Simulation summary

Within DFT (PBEsol), orthorhombic TaWCN (Pmn21) is found to have a V/N of 10.3 Å3/atom.